Simulation summary

When the reaction Ru(C2H5)Cp(CO)2* → Ru(C2H5)Cp(CO)* + CO* on Ru(10-15) precovered with 4.1 C2H5 per nm² (periodic surface cell of 1.69 square nanometres) is calculated with r²SCAN+rVV10//rev-vdW-DF2 (remark: the same calculation in rev-vdW-DF2 missed its lab check on clean surfaces' barriers), the activation barrier from the adsorbed reactant is 0.22 eV.
When the reaction Al(iPr-amd)(CH3)* → Al(CH3)* + iPr-amd* on Al-terminated Ni2Al3(10-11) (iPr-amd: N,N'-diisopropylacetamidinate) is calculated with r²SCAN+rVV10//rev-vdW-DF2 (remark: the same calculation in rev-vdW-DF2 missed its lab check; DFT didn't follow the whole path), the activation barrier from the adsorbed reactant is 1.48 eV.
We ran r²SCAN+rVV10//rev-vdW-DF2 on the reaction Rh(C2H4)2(Cp)* → Rh(cyclo[CCHCHCHCH])(C2H4)2* + H* on Rh(211) precovered with 11.2 H per nm² (periodic surface cell of 1.78 square nanometres) (remark: the same calculation in rev-vdW-DF2 missed its lab check on clean surfaces' barriers; an adsorbate's ring lies on the surface, and has nearly left its metal; an adsorbed state may be short-lived; the slab's lower magnetic state isn't used) and found that its activation barrier from the adsorbed reactant is 0.71 eV.
We ran RPBE//rev-vdW-DF2 on the reaction NbBr5* → NbBr4* + Br* on Si-terminated NbSi2(10-12) precovered with 9.8 H per nm² (1.53 nm² cell) (remark: the surface itself rearranges; the layer rearranges into a higher form than its reference, and a lower one may exist; it may split as it lands; the reactant is unbound in this method, so this means little) and found that its activation barrier from the adsorbed reactant is 0.12 eV.
We ran optB88-vdW//rev-vdW-DF2 on the reaction Ir(CH2CH)(acac)* → Ir(acac)* + CH2CH* on Ir(100) (acac: acetylacetonate) (remark: the same calculation in rev-vdW-DF2 missed its lab check) and found that its activation barrier from the adsorbed reactant is 0.69 eV.
When the reaction SiF2CH3* → CH3* + SiF2* on Si/Ti-terminated Ti5Si3(0001) is calculated with r²SCAN+rVV10//rev-vdW-DF2 (remark: the same calculation in rev-vdW-DF2 missed its lab check; run without spin, with rev-vdW-DF2's change with spin added; the program warned about an electronic state), the activation barrier from the adsorbed reactant is 1.73 eV.
When the elementary step Al(C2H5)2Cl* → Al(C2H5)2* + Cl* on the Al/Cu-terminated η2-CuAl(001) surface, with cell axes ordered b < c < a is calculated with rev-vdW-DF2 (remark: this method missed its lab check), the activation barrier from the adsorbed reactant is 0.63 eV and the energy of the transition state relative to the gas-phase reactant is -1.16 eV.
When the reaction Ru(acac)3* → Ru(CH3C(O)CC(CH3)O)(acac)2* + H* on Al-terminated RuAl(100) precovered with 2.5 CH3 per nm² (1.61 nm² cell, acac: acetylacetonate) is calculated with optB88-vdW//rev-vdW-DF2 (remark: the same calculation in rev-vdW-DF2 missed its lab check on clean surfaces' barriers), the activation barrier from the adsorbed reactant is 2.20 eV and the energy of the transition state less that on the clean surface, both relative to the gas is -0.09 eV.
When SiCl2F* scission to SiCl2* + F* on Si-terminated ZrSi2 (021) (axis convention c < a < b) is calculated with optB88-vdW//rev-vdW-DF2 (remark: the same calculation in rev-vdW-DF2 missed its lab check), the activation barrier from the adsorbed reactant is 0.93 eV.
When the reaction AlH2(iPr-amd)* → AlH2* + iPr-amd* on Al-terminated NiAl(100) (iPr-amd: N,N'-diisopropylacetamidinate) is calculated with optB88-vdW//rev-vdW-DF2 (remark: the same calculation in rev-vdW-DF2 missed its lab check; the barrier may be far too high, as the path may not begin at the reactant's lowest pose), the activation barrier from the adsorbed reactant is 0.62 eV and the energy of the transition state relative to the gas-phase reactant is -2.54 eV.
When the dissociation of adsorbed Co(CH2CHCH2)(CO)3 into adsorbed Co(CH2CHCH)(CO)3 and H on the Co-covered, Si-terminated CoSi2(111) surface (6.1 Co nm⁻²) (periodic surface cell of 1.49 square nanometres) is calculated with optB88-vdW//rev-vdW-DF2 (remark: the same calculation in rev-vdW-DF2 missed its lab check on clean surfaces' barriers; a bond is so stretched that an adsorbate may be little more than its pieces; further bonds break past the saddle), the activation barrier from the adsorbed reactant is 1.34 eV.
When splitting of Mo(CH2CHCHCH2)(CH2CHCCH2)* into Mo(CH2CHCHCH2)* and CH2CHCCH2* on the (110) face of molybdenum with preadsorbed oxygen at 8.0 × 10¹⁴ cm⁻² (periodic surface cell of 1.12 square nanometres) is calculated with RPBE//rev-vdW-DF2 (remark: the layer rearranges into a higher form than its reference, and a lower one may exist; DFT didn't follow the whole path), the activation barrier from the adsorbed reactant is 1.04 eV and the reverse activation barrier from the separately adsorbed products is 1.28 eV.
When the splitting of surface-bound SiH4 into adsorbed SiH3 and one hydrogen adatom on the silicon-terminated (112) face of tetragonal WSi2 precovered with 14.5 oxygen atoms per square nanometer (periodic surface cell of 1.24 square nanometres) is calculated with r²SCAN+rVV10//rev-vdW-DF2 (remark: the same calculation in rev-vdW-DF2 missed its lab check on clean surfaces' barriers; the surface itself rearranges; the layer has a lower arrangement that the search missed; the barrier may be too high, as the path starts above the reactants' lowest state; the layer rearranges into a higher form than its reference, and a lower one may exist; may include a further rebuilding of the surface), the activation barrier from the adsorbed reactant is 2.26 eV.
When the reaction Al(N(CH3)2)3* → Al(N(CH3)2)2* + N(CH3)2* on Al-terminated θ-CuAl2(001) precovered with 6.6 I per nm² (periodic surface cell of 1.83 square nanometres) is calculated with optB88-vdW//rev-vdW-DF2 (remark: the same calculation in rev-vdW-DF2 missed its lab check on clean surfaces' barriers; the surface itself rearranges; only an estimate, as no saddle converged; further bonds break past the saddle), the activation barrier from the adsorbed reactant is 4.04 eV and the energy of the transition state relative to the gas-phase reactant is 3.06 eV.
We ran rev-vdW-DF2 on the reaction Ni(acac)2* → Ni(CH3C(O)CHC(CH2)O)(acac)* + H* on Ni/Si-terminated NiSi(111) precovered with 7.8 Ni per nm² (1.54 nm² cell, acac: acetylacetonate) (remark: this method missed its lab check on clean surfaces' barriers) and found that its activation barrier from the adsorbed reactant is 1.01 eV and its energy of the transition state relative to the gas-phase reactant is -1.88 eV.
When the reaction Sc(N(CH3)2)3* → Sc(CH3NCH2)(N(CH3)2)2* + H* on Al/Sc-terminated Al3Sc(111) precovered with 5.4 C2H5 per nm² (periodic surface cell of 2.03 square nanometres) is calculated with r²SCAN+rVV10//rev-vdW-DF2 (remark: the same calculation in rev-vdW-DF2 missed its lab check on clean surfaces' barriers; the barrier may be too high, as the path starts above the reactants' lowest state), the activation barrier from the adsorbed reactant is 1.28 eV and the energy of the transition state relative to the gas-phase reactant is 0.25 eV.